alpha-Al2O3 (space group R-3c), Os on Al's site, charge +1, spin 1, about C1 symmetry, nucleus: O with 3 Al at 1.85 to 2.00 Å and 1 Os at 1.99 Å, 1.99 Å from the atom with the most spin / HSE (remark: not fully relaxed; the sign means little, as η is near 1) / ¹⁷O CQ: 3.94 MHz / ηQ: 0.96
aqueous GaCl2(H2O)-OGa(OH)2(H2O) + HF reaction (Ga–O cleavage, Ga2O3 cluster model), extra explicit waters: 3, etchant: 1 M, path: new group binds to the metal first / ωB97M-V/SMD//B3LYP-D4 (remark: this method missed its lab check; includes the metal's uptake of water; the metal may hold too few waters; forms with a further bridge, which can be much lower, were left out) / ΔGRC relative to isolated reactants (T = 25 °C): -9.3 kJ/mol / G(TS1) − G(separated reactants) for Ga–F formation at 25 °C: 5.6 kJ/mol / ΔG(INT) relative to isolated reactants (bond unbroken, new metal-bound group other than H₂O, T = 25 °C): -20.3 kJ/mol / free energy of the second transition state (Ga–O bond breaking) relative to the isolated reactants at 25 °C: 1.5 kJ/mol / relative Gibbs energy of the post-reaction complex (25 °C, separated reactants as zero): -6.7 kJ/mol
ZrSiO4 (space group I41/amd), Y on Zr's site next to a vacancy of O, charge -1, atom: Y with 7 O at 2.23 to 2.39 Å, part of the defect / PBEsol ΔSCF on r2SCAN geometries (remark: such values missed their lab check, which had only other elements) / Y 3d core-level binding energy shift relative to substitutional Y on the Zr site in charge state -1: 0.10 eV
stibnite (Sb2S3), substitutional Sn impurity at the S site (Sn_S), Wyckoff position 4c, coordinated by 3 Sb at an average distance of 2.75 Å / HSE / transition level (4+/0) above Ev: 0.87 eV / transition level (4+/0) below Ec: 0.96 eV / transition level (0/2−) above Ev: 1.42 eV / transition level (0/2−) below Ec: 0.42 eV
Mn diffusion along the Σ27 (115)[1-10] symmetric tilt grain boundary in fcc Cu / RPBE (remark: the same calculation in r2SCAN missed its lab check) / Q ∥ [1-10] (incl. any defect formation): 1.36 eV / Q ∥ [55-2] (incl. any defect formation): 1.56 eV
N_O defect near the Al2O3-on-Al0.25Ga0.75N(0001) interface, interface 1: amorphous Al2O3 on the (0001) Ga-terminated face of Al0.25Ga0.75N, site 0.7 Å into the Al2O3, bonded to 2 Al + 1 Ga / TASK (remark: one site in one model; shallow levels aren't counted) / energetically favoured charge state with EF at the top of the Al0.25Ga0.75N valence band: 1 e / lowest-energy charge state with the Fermi level at the Al0.25Ga0.75N CBM: -1 e
intermediate of the gas-phase ligand exchange Ti(N(CH3)2)2Cl2 + BH3 → TiH(N(CH3)2)2Cl + BH2Cl, on the singlet surface, new bonds made with the old ones still present / ωB97X-D3(BJ) / r(Ti–Cl) of the scissile bond: 2.52 Å / Ti-Cl Mayer bond order (bond broken by the reaction): 0.44 / r(B–H) of the scissile bond: 1.24 Å / B-H Mayer bond order (bond broken by the reaction): 0.73 / Ti–H distance (bond formed in the reaction): 2.03 Å / Mayer bond order of the Ti–H bond formed in the reaction: 0.24
wurtzite AlN (space group P63mc), Ge on Al's site next to O on N's site, charge -2 / r²SCAN / Al Bader charge (mean of 2 atoms, 2.3 Å from defect centre): 2.42 e / Q_Al (Bader, single atom at r = 2.4 Å from the defect centre): 2.43 e / N Bader charge (mean of 2 atoms, 2.7 Å from defect centre): -2.23 e / Q_N (Bader, single atom at r = 3.2 Å from the defect centre): -2.38 e / N Bader charge (mean of 2 atoms, 3.7 Å from defect centre): -2.42 e / Al Bader charge (mean of 2 atoms, 3.8 Å from defect centre): 2.41 e
monoclinic ZrO2, substitutional C impurity at the O site (C_O), 4-fold Zr-coordinated O site, mean distance 2.21 Å, total magnetic moment 0 μB for q = 0 and 1 μB for q = -1, metastable configuration for q = 0 / HSE06 + one-dimensional multiphonon theory (remark: one charge is never the lowest (negative U); a lower electronic state was found; the carrier changes its orbital on the way; one vibration describes it poorly; from an extrapolated curve; such values missed their lab check badly, and real capture can be far faster) / electron-capture cross section of the 0 charge state at 300 K, direct multiphonon process: 2.8e-17 cm² / electron-capture cross section of the 0 charge state at 150 K, direct multiphonon process: 3.3e-18 cm² / electron-capture cross section of the 0 charge state at 450 K, direct multiphonon process: 8.7e-17 cm² / direct multiphonon electron capture coefficient at 300 K for the defect in charge state 0: 1.9e-10 cm³/s / activation energy of the electron capture cross-section near 300 K, charge state 0: 0.08 eV
short-circuited Ni(001)/ZrO2(100)/Ni(001) capacitor with a tetragonal (P42/nmc) film, 8 cation planes, clamped to the polar-phase lattice, pseudocubic indexing, fourfold axis in-plane along the polar phase's long axis, fcc nickel electrodes lattice-matched to the film, ideally abrupt, monodomain / PBEsol on r2SCAN+rVV10 geometries (remark: not checked against measurements) / ΔE vs. the same capacitor with a polar film: 55 meV per formula unit / part of the energy relative to the polar capacitor that comes from the two interfaces and the field: 0.18 J/m^2
decomposition of surface-bound CH3CO to surface-bound CH2CO and hydrogen adatom on Pt(111) / harmonic transition-state theory on RPBE//rev-vdW-DF2 / log10 of the forward rate coefficient in s⁻¹ at 200 °C: 3.7 / log10 of the forward rate coefficient in s⁻¹ at 300 °C: 5.4 / log10 of the forward rate coefficient in s⁻¹ at 400 °C: 6.5 / log10 of the backward rate constant in site⁻¹ s⁻¹ at 300 °C and unit coverages: 5.1
substitutional Pd on one Si site 3.2 Å below the Si-terminated Mo3Si(110) surface / BEEF-vdW on rescaled rev-vdW-DF2 geometries (remark: the same calculation in rev-vdW-DF2 missed its lab check on pure metals) / substitution energy E_sub (Pd on the Si site, elemental solid reference states): 1.51 eV
bare W(110), reaction SiH2* → SiH* + H* (further dissociation; following SiH4 → SiH3* + H* and then SiH3* → SiH2* + H*; the grafted Si is bonded to four W of the surface), 1.13 nm² cell / r2SCAN+rVV10 / ZPVE correction to the activation barrier: -0.05 eV / zero-point energy correction to the reaction energy: 0.00 eV
In on Hf's site near the interface of amorphous HfO2 on amorphous In3GaZn2O8, 0.0 Å into the amorphous In3GaZn2O8 from interface 1, at a site bonded to 6 O / r²SCAN (remark: one site in one model; involves a charge at which the stack's own anions bond to each other; the same calculation in HSE06 missed its lab check) / effective correlation energy U for defect charge q = 0: -0.47 eV
AbbA BaaB Ga2SSe homobilayer of GaSe-type layers, sequence Se-Ga-Ga-S / S-Ga-Ga-Se from the bottom up, stacking order: bottom → top, anions: uppercase / r2SCAN+rVV10 (remark: not checked against measurements) / valence band maximum with respect to the top-side vacuum level, at 0.14 of the Γ→K distance: -5.863 eV / VBM weight on layer 1 from the bottom: 50 % / VBM weight on layer 2 from the bottom: 50 % / lowest conduction-band energy referred to the vacuum above (at 0.96 of the way from the zone centre to M): -3.619 eV / fraction of the CBM state localized on layer 1 from the bottom: 50 % / fraction of the CBM state localized on layer 2 from the bottom: 50 %
hydroxylated wurtzite ZnO(0001), with 5.6 bridging OH per nm², surface Zn atom (bonded to 4 O; 1.3 Å below the adsorbate-free surface's top heavy atom; one of 2 alike) beside the adsorbed product of the step O-H* + InCp → O-In* + CpH, coverage 0.92 per nm² / r2SCAN ΔSCF on r2SCAN+rVV10 geometries (remark: its lab check passed, but had no case like this; the slab has an unscreened polarization field; the product may have lower forms) / Zn 2p3/2 final-state shift vs. the substrate line: 0.05 eV